Calculated properties

[PBE+D3(BJ)] hexagonal GaBNP (P-6m2, no. 187), O on the N site, 11.1% O doping: lattice constant a = 3.202 Å, doped-site bond distance d_avg, averaged over the 3 nearest neighbours = 1.913 Å
[GGA-PBEsol] tetragonal Ni2HfSi2 (I4/mmm, no. 139), Bi on the Si site, site fraction 1/10: lattice constant a = 3.767 Å, lattice parameter c = 9.759 Å, doped-site bond distance d_avg, averaged over the 5 nearest neighbours = 2.518 Å, relative change in volume per atom = 4.607 %
[GGA-PBEsol] tetragonal GeSc2S4 (I-4m2, no. 119): lattice constant a = 5.186 Å, lattice parameter c = 10.34 Å, mass density = 3.473 g/cm3, average nearest-neighbor distance = 2.535 Å, shortest nearest-neighbor distance = 2.514 Å
[GGA-PBEsol] tetragonal SnC (I-4m2, no. 119), with -1.5% equibiaxial strain applied parallel to (001): lattice constant a = 3.502 Å, lattice parameter c = 5.125 Å
[r2SCAN meta-GGA] Si2CGe (P3m1), Ga substituting for Si (next to 4 C), 25% Ga: lattice constant a = 3.434 Å, lattice parameter c = 12.15 Å, doped-site bond distance d_avg, averaged over the 4 nearest neighbours = 2.085 Å, relative change in volume per atom = 1.734 %
[rev-vdW-DF2] trigonal Mo2WS4Se2 (P3m1, no. 156), Br on the Se site (next to 3 Mo), site fraction 1/8: lattice constant a = 3.210 Å, lattice parameter c = 18.90 Å, doped-site bond distance d_avg, averaged over the 3 nearest neighbours = 2.632 Å, relative change in volume per atom = 0.203 %
[GGA-PBEsol] PdAuSn8 (C222): lattice constant a = 6.489 Å, cell length b = 11.56 Å, lattice parameter c = 6.422 Å, mass density = 8.636 g/cm3, average nearest-neighbor distance = 2.793 Å, shortest nearest-neighbor distance = 2.785 Å
[r2SCAN meta-GGA] tetragonal La3Si2 (P4/mbm, no. 127), Ge on the Si site, site fraction 1/12: lattice constant a = 7.940 Å, lattice parameter c = 4.487 Å, mean dopant–nearest-neighbour distance = 2.524 Å, relative change in volume per atom = 0.160 %